TASK predicts that an interstitial B defect in the near-interface region of model 2 of the SiO2/Si(001) stack (0.6 Å into the Si from interface 1, bonded to 2 O + 1 Si at charge +1, bonded to 2 O + 1 Si at charge -1) (remark: one site in one model; shallow levels aren't counted; includes a wider rearrangement of the stack) has a thermodynamically stable charge state with the Fermi level at the Si valence band maximum of 1 e and an equilibrium defect charge for the Fermi level at EC of Si of 0.00 e.
r²SCAN with semicore states gives an O atom (bonded to 1 In and 3 Zn at 1.93 to 2.08 Å) in amorphous 3:2:1 indium-gallium-zinc oxide (defect-free, melt-quenched sample 3) (remark: such values missed their lab check; a learned potential made the glass; the sign means little, as η is near 1) a ¹⁷O quadrupole coupling constant (C_Q) of 2.50 MHz.
LAK on r²SCAN geometries gives a Zn atom (bonded to 4 O; 3.44 Å from the defect) at an O vacancy holding two H (charge 0; as two H on metals; the missing O was bonded to 2 In and 2 Zn; nearest metals Zn at 1.8 Å, In at 2.2 Å, In at 2.4 Å, Zn at 2.6 Å and Ga at 3.3 Å) in amorphous In-Ga-Zn oxide (In:Ga:Zn = 1:1:2) (remark: such values missed their lab check; a learned potential made the glass) a nuclear quadrupole coupling constant C_Q of ⁶⁷Zn of 42.9 MHz.
HSE06-D3//r²SCAN+rVV10 predicts that the SiF4/β-Ga2O3(010) adsorption system, bare surface (associative (non-dissociative) adsorption at 0.73 nm⁻²) (remark: not checked against measurements; the surface is metastable, as it has a lower form; at best metastable, as a reacted form is lower in r2SCAN+rVV10) has an E_ads (negative for stable adsorption) of -2.15 eV.
r²SCAN predicts that an In atom (with a share of the trapped electrons; neighbours O at 2.12, 2.37, 2.39, 2.40 and 2.50 Å; nearest metal Zn at 2.70 Å; 2.66 Å from the defect) at interstitial H (charge -1; as a hydroxyl; nearest metals Zn at 2.5 Å, Zn at 2.5 Å, In at 2.7 Å, Ga at 2.7 Å and Zn at 3.2 Å) in amorphous 2:1:3 indium-gallium-zinc oxide (remark: not checked against measurements; a learned potential made the glass; it may ionize in a larger cell; metals trap two of the electrons, and in HSE06 such forms are almost never as stable as charge +1; without the cell's charged background, about 0.2 eV higher per unit of positive charge; with the core hole its sign may differ) has an initial-state indium 1s core-electron binding energy minus its mean value in the film without defects of 0.14 eV and an initial-state In 1s core-level binding energy shift relative to the same atom in the defect-free structure of 0.32 eV.
r²SCAN predicts that t-phase HfO2 (P42/nmc) with 12.5% Gd (cation-site basis) and 3.12% compensating O vacancies (O-site basis) (polar-phase (111) in-plane lattice, ε∥ = -2%, this phase in its lowest-energy epitaxial orientation, single quasirandom Hf28Gd4O62 supercell) (remark: the same calculation in r2SCAN+rVV10 missed its lab check; the tetragonal cell is distorted, and is tetragonal only on average) has a relative energy (polar Pca2_1 film = 0) of -21.3 meV per formula unit.
RPBE ΔSCF on r²SCAN+rVV10 geometries predicts that a surface Pt atom (bonded to 9 Pt, and to W of the adsorbate; 0.3 Å above the adsorbate-free surface's top heavy atom) beside the adsorbed product of the step WF6 → WF5* + F* on pristine platinum (111) substrate (surface coverage 0.94 nm⁻²) (remark: its lab check passed, but had no case like this; the program warned about the relaxation's electronic state; the product may have lower forms) has a Pt 4f7/2 core-level binding energy (CLBE, Fermi-level reference, aligned to one measured peak) of 71.73 eV and a Pt 4f7/2 BE shift from the substrate signal of 0.67 eV.
G0W0@ωB97X-D3(BJ)//ωB97X-D3(BJ) gives gaseous InBrI (name: bromoiodoindium) (remark: not checked against measurements) an ionization energy of occupied level 7, counted from the highest, degenerate levels grouped of 14.0 eV, an ionization energy of occupied level 8, counted from the highest, degenerate levels grouped of 20.9 eV, an ionization energy of occupied level 9, counted from the highest, degenerate levels grouped of 23.5 eV, an ionization energy of occupied level 10, counted from the highest, degenerate levels grouped of 25.5 eV and an ionization energy of occupied level 11, counted from the highest, degenerate levels grouped of 25.6 eV.
rev-vdW-DF2 predicts that a bilayer of GaSe-type GaInS2 (S-Ga-In-S from the bottom) on PtSe2 in AbC CbbC stacking (stacking written from the bottom layer up, anion sites capitalized, lattice mismatch fully accommodated by strain) (remark: not checked against measurements; sensitive to the choice of valence shells) has an energy relative to AbC AccA stacking of 84.15 meV per unit cell and a spacing of the atomic planes bounding the van der Waals gap of 3.756 Å.
r²SCAN+rVV10 predicts that the etch step *Zr + *OH + HF(g) + H2O(g) → *Zr-F + H2O(g) + H2O(g) (HF turning OH into H2O, with H2O as the proton's relay) on hydroxylated monoclinic ZrO2(001), with 7.5 bridging OH per nm² (1.07 nm² cell) has a highest occupied level of the slab relative to the vacuum level before reaction of -7.10 eV, a lowest unoccupied level of the slab relative to the vacuum level before reaction of -2.71 eV and a Δμz per cell (TS − initial surface, z pointing out of the surface) of 0.10 e Å.
DD-PBE0 on HSE06 geometries predicts that Fe on Ga's site next to In on Ga's site in wurtzite GaN [P63mc] (charge +1, spin 2, about Cs symmetry, nucleus: Ga with 4 N at 1.93 to 1.99 Å, 3.16 Å from the atom with the most spin, mean of 2 alike) (remark: the isotropic part lacks core polarization) has a Fermi contact term for ⁶⁹Ga of 13.8 MHz and a b(⁶⁹Ga) (axial hf term, A∥ = a + 2b) of 0.95 MHz.
r²SCAN with semicore states predicts that an O atom (bonded to 3 In and 1 Zn at 1.95 to 2.21 Å) in amorphous oxide of In and Zn in the atomic ratio 1:1 (defect-free, melt-quenched sample 6) (remark: such values missed their lab check; a learned potential made the glass) has a ¹⁷O quadrupole coupling constant (C_Q) of 1.82 MHz.
RPBE on rescaled r²SCAN geometries gives an isolated 0.93 nm thick (010) slab of rhodium silicide [Pnma] (number of atomic layers: 6, T: 300 K, transport axis: [100]) (remark: not checked against measurements) a ballistic conductance per unit width G/W of 3.02 G₀/nm, a conductance per unit cross-section in the ballistic limit of 0.250 ×10¹⁵ S/m², a specific ballistic conductance (G/A) divided by its bulk value of 2.16 and a σ/σ_bulk in the constant relaxation time approximation with τ = τ_bulk of 3.70.
RPBE//rev-vdW-DF2 gives Al(Me-amd) adsorbed on Al-terminated Ni2Al3(10-11) (Me-amd: N,N'-dimethylacetamidinate) (remark: the same calculation in rev-vdW-DF2 missed its lab check) a reaction energy to form it from solid aluminum and gaseous CH4, NH3 and H2 of 4.55 eV.
LAK on r²SCAN geometries predicts that an O atom (bonded to 2 Ga and 1 Zn; 3.69 Å from the defect) at interstitial H (charge +1; as a hydroxyl; nearest metals Ga at 2.3 Å, Ga at 2.4 Å, Ga at 2.6 Å, Zn at 2.6 Å and Ga at 3.1 Å) in amorphous Ga-Zn oxide (Ga:Zn = 5:1) (remark: such values missed their lab check; a learned potential made the glass) has a ¹⁷O quadrupole coupling constant (C_Q) of 4.85 MHz.
rev-vdW-DF2 predicts that the band of the bend of OH bonded to Si (mixed with the Si-O stretch of OH bonded to Si; motion of the slab's own bonds; the lower in wavenumber of 2 such; 3 modes per cell) at the reacting site after the step O-HfCl3* + glycol → O-HfCl2(OCH2CH2OH)* + HCl (earlier: HfCl4 binds at O-H and loses Cl as HCl) on α-cristobalite SiO2(101) with a single-silanol density of 4.9 nm⁻² (cell area 1.6 nm²) (remark: not checked against measurements; the product may have lower forms) has a per-cell infrared absorption intensity for light polarized normal to the surface of 150 km/mol.
r²SCAN + one-dimensional multiphonon theory with HSE06 coupling predicts that a complex of interstitial H and an O monovacancy in baddeleyite-type hafnia (O site type: 4 × Hf at mean 2.20 Å, spin polarization 1 μB at q = 0 and 0 μB at q = -1, metastable minimum used for q = 0) (remark: one charge is never the lowest (negative U); one vibration describes it poorly; from an extrapolated curve; other routes probably dominate; such values missed their lab check badly, and real capture can be far faster) has an electron-capture cross section of the 0 charge state at room temperature, direct multiphonon process of 1.5e-19 cm².
r²SCAN gives niobium metal(211) surface [Im-3m] (slab thickness 16.2 Å, stepped cleavage surface, lateral cell dimensions 2.86 × 9.34 Å, Nb at depth 2.35 Å from the uppermost atom) (remark: r2SCAN probably overstates the clean faces' magnetism) a Bader charge of -0.06 e and a nearest-neighbour Nb-Nb distance of 2.844 Å.
harmonic transition-state theory on rev-vdW-DF2 predicts that the reaction HF* → F* + H* on Si-terminated IrSi(011) (axes b < a < c) precovered with 10.2 F per nm² (1.57 nm² cell) (remark: this method missed its lab check on clean surfaces' barriers; the layer has a lower arrangement that the search missed; the surface itself rearranges; counts from the reactant's rearranged layer; the search may have missed a lower arrangement of the layer; may include a further rebuilding of the surface) has a base-10 logarithm of the reaction probability per incident gas molecule at 300 °C, if not blocked by the layer of -6.5.
RPBE//r²SCAN+rVV10 predicts that the etch step (*Ge)SiH(OH)2 → *GeH + Si(OH)2(g) (Si(OH)2 leaving) on Ge(111):H (1 H per top Ge) (1.25 nm² surface cell) (remark: not checked against measurements) has a reaction energy to the adsorbed products, before desorption of 1.31 eV.
rev-vdW-DF2 gives the band of the symmetric Al-O stretch of OH bonded to two Al (one mode per cell) on amorphous Al2O3 with 7.2 OH per nm² (1.1 nm² cell) (remark: such values missed their lab check in r2SCAN+rVV10; one small patch, and a learned potential made the glass; less sure, as it couples to atoms that were held) a harmonic normal-mode frequency of 614 cm^-1.
HSE06-D3(BJ)//r²SCAN+rVV10 gives the etch reaction SnF4(s) + HBr(g) → SnF3Br(g) + HF(g) of crystalline SnF4 [I4/mmm] (remark: only r2SCAN+rVV10 has a lab check's verdict) an overall reaction energy, normalized per atom removed of 1.03 eV.
HSE06 on r²SCAN+rVV10 geometries gives wurtzite ZnO with lanthanum substituted on 4.17% of cation sites and a compensating cation-vacancy concentration of 2.08% of cation sites (cell and ions relaxed to zero stress, single Zn45La2O48 SQS cell) (remark: this method missed its lab check) a calculated Eg (counting any defect levels) of 2.74 eV.
r²SCAN + Landauer transport predicts that NiAl (CsCl-type) Σ7(321)[-111] STGB with Co substituted for Al (1.09 at/nm² of solute) (remark: this method missed its lab check on pure metals' clean boundaries; what a magnetic solute adds depends strongly on the functional; may not be converged) has an AR_↑ of 1.40 fΩ m² and a spin-down areal resistance of 1.65 fΩ m².